Al4P3N (P-43m), substitutional Se impurity at the P site, 1 in every 12 substituted by DFT (PBEsol) (remark: doubtful) => M_tot per cell 0.002 Bohr magnetons, largest local spin magnetic moment μ_spin 0.000 Bohr magnetons
Ga4P3As (R-3m), substitutional Si impurity at the As site, 1 in every 4 substituted by DFT (PBE) (remark: doubtful) => M_tot per cell 0.362 Bohr magnetons, largest local spin magnetic moment μ_spin 0.036 Bohr magnetons
GeSiS2Se2 (P1), substitutional Br impurity at the Se site, 1 in every 12 substituted by revPBE+D3(BJ) => M_tot per cell 1 Bohr magnetons, largest local spin magnetic moment μ_spin 0.303 Bohr magnetons
BaSi6N8O (Cm), Al substituting for Si (next to 3 N and 1 O), 1 in 12 by r2SCAN meta-GGA => M_tot per cell 0.999 Bohr magnetons, largest local spin magnetic moment μ_spin 0.114 Bohr magnetons
W2MoCrN4 (P-3m1), Ni substituting for Cr, 1 in 4 by HSE06 hybrid DFT => M_tot per cell 10.08 Bohr magnetons, largest local spin magnetic moment μ_spin 2.481 Bohr magnetons
InGaAlAs3 (P3m1), neutral As antisite on the Ga site, periodic cell with 24 atoms by RPBE (remark: doubtful) => M_tot per cell 0.213 Bohr magnetons, largest local spin magnetic moment μ_spin 0.017 Bohr magnetons
carborundum (P3m1), substitutional N impurity at the C site (site 1 of 5), 1 in every 20 substituted by HSE06 hybrid DFT (remark: doubtful) => M_tot per cell 0.500 Bohr magnetons, largest local spin magnetic moment μ_spin 0.007 Bohr magnetons
alpha-titanous chloride (R-3), substitutional Cd impurity at the Ti site, 12.5% Cd-doped by HSE03 => M_tot per cell 6 Bohr magnetons, largest local spin magnetic moment μ_spin 0.756 Bohr magnetons
MgZn2O3 (P31m), substitutional Ag impurity at the Mg site, 1 in every 6 substituted by DFT (PBE) => M_tot per cell 1 Bohr magnetons, largest local spin magnetic moment μ_spin 0.265 Bohr magnetons
cubic SrTiO3 (Pm-3m), V substituting for Ti, 25% V by DFT (PBE) => M_tot per cell 1 Bohr magnetons, largest local spin magnetic moment μ_spin 0.787 Bohr magnetons
WTiS2Te2 (P-6m2), neutral Ti antisite on the Te site, periodic cell with 24 atoms by PBE+D3(BJ) (remark: doubtful) => M_tot per cell 0.317 Bohr magnetons
silicon(IV) selenide (C2/c), substitutional Cl impurity at the Se site, 1 in every 24 substituted by PBE+D3(BJ) (remark: doubtful) => M_tot per cell 0.327 Bohr magnetons, largest local spin magnetic moment μ_spin 0.036 Bohr magnetons
ilmenite-type nickel titanium trioxide, substitutional In impurity at the Ti site, 1 in every 8 substituted by AM05 => M_tot per cell 15 Bohr magnetons, largest local spin magnetic moment μ_spin 1.462 Bohr magnetons
WMoO6 (P4cc), substitutional N impurity at the O site (next to 1 W), 1 in every 24 substituted by DFT (PBEsol) => M_tot per cell 1 Bohr magnetons, largest local spin magnetic moment μ_spin 0.424 Bohr magnetons
W2Mo2S5Se3, I substituting for Se (site 2 of 3) in a sheet, 16.7% I by DFT-LDA => M_tot per cell 1 Bohr magnetons, largest local spin magnetic moment μ_spin 0.509 Bohr magnetons
Ga2Al2GeO8 (C2/m), substitutional N impurity at the O site (next to 2 Al), 1 in every 16 substituted by DFT (PBE) => M_tot per cell 0.999 Bohr magnetons, largest local spin magnetic moment μ_spin 0.553 Bohr magnetons
HfZrSSe3 (P3m1), neutral vacant Hf site, periodic cell with 24 atoms by r2SCAN meta-GGA (remark: doubtful: the moment doesn't fit the electron count, so bands are partly filled on this k-mesh) => M_tot per cell 2.562 Bohr magnetons, largest local spin magnetic moment μ_spin 0.286 Bohr magnetons
scandium oxysulphide (P6_3/mmc), substitutional Hf impurity at the Sc site, 1 in every 12 substituted by DFT (PBE) (remark: doubtful) => M_tot per cell 0.000 Bohr magnetons, largest local spin magnetic moment μ_spin 0.000 Bohr magnetons
CuPt-type InAlP2, substitutional Pb impurity at the In site, 1 in every 7 substituted by r2SCAN meta-GGA => M_tot per cell 0.994 Bohr magnetons, largest local spin magnetic moment μ_spin 0.148 Bohr magnetons
ZnInAlO4 (R3m), neutral vacant Al site, periodic cell with 49 atoms by DFT (PBEsol) => M_tot per cell 3 Bohr magnetons, largest local spin magnetic moment μ_spin 0.419 Bohr magnetons
SnSi7 (I-42m), substitutional Co impurity at the Si site (site 1 of 3), 1 in every 28 substituted by DFT (PBE) => M_tot per cell 1 Bohr magnetons, largest local spin magnetic moment μ_spin 0.761 Bohr magnetons
scandium orthoaluminate (R3c), substitutional Sn impurity at the Al site, 1 in every 8 substituted by DFT (PBEsol) => M_tot per cell 0.999 Bohr magnetons, largest local spin magnetic moment μ_spin 0.291 Bohr magnetons
InAlN2 (P3m1), neutral vacant In site (site 3 of 3), periodic cell with 36 atoms by DFT (PBEsol) (remark: doubtful: the moment doesn't fit the electron count, so bands are partly filled on this k-mesh) => M_tot per cell 2.714 Bohr magnetons, largest local spin magnetic moment μ_spin 0.507 Bohr magnetons
rubidium chloride (R-3m), substitutional Ba impurity at the Rb site, biaxial ε_∥ = +1% on (111), 25% Ba by DFT (PBE) (remark: doubtful) => M_tot per cell 0.280 Bohr magnetons, largest local spin magnetic moment μ_spin 0.036 Bohr magnetons
Cd2GaTaP4 (Pmm2), Ge substituting for Ga, 1 in 4 by DFT (PBEsol) (remark: doubtful: the moment doesn't fit the electron count, so bands are partly filled on this k-mesh) => M_tot per cell 0.830 Bohr magnetons, largest local spin magnetic moment μ_spin 0.112 Bohr magnetons
L12 Fe3Pt (Pm-3m), neutral vacant Fe site, periodic cell with 32 atoms by DFT (PBEsol) (remark: doubtful) => M_tot per cell 65.2 Bohr magnetons
WMoS4 (P-6m2), neutral W antisite on the S site (next to 3 Mo), periodic cell with 24 atoms by rev-vdW-DF2 => M_tot per cell 2.002 Bohr magnetons, largest local spin magnetic moment μ_spin 1.313 Bohr magnetons
Cd4S3Te (P3m1), substitutional As impurity at the S site (site 2 of 3), 1 in every 12 substituted by DFT (PBEsol) (remark: doubtful: the moment doesn't fit the electron count, so bands are partly filled on this k-mesh) => M_tot per cell 0.557 Bohr magnetons, largest local spin magnetic moment μ_spin 0.060 Bohr magnetons
Hf2Sn6PS15 (Cm), far configuration by AM05 => M_tot per cell 2 Bohr magnetons, largest local spin magnetic moment μ_spin 0.349 Bohr magnetons
Hg6Se5Te (P3m1), neutral Hg vacancy (site 5 of 6), 36-atom cell by DFT (PBE) (remark: doubtful: the moment doesn't fit the electron count, so bands are partly filled on this k-mesh) => M_tot per cell 0.646 Bohr magnetons, largest local spin magnetic moment μ_spin 0.059 Bohr magnetons
2H-tungsten(IV) selenide, neutral vacant W site, periodic cell with 24 atoms by DFT (PBEsol) (remark: doubtful: the moment doesn't fit the electron count, so bands are partly filled on this k-mesh) => M_tot per cell 0.738 Bohr magnetons, largest local spin magnetic moment μ_spin 0.097 Bohr magnetons
Mg5Zn2O7 (C2/m), neutral vacant Mg site (site 3 of 3), periodic cell with 42 atoms by PBE+D4 (remark: doubtful) => M_tot per cell 2 Bohr magnetons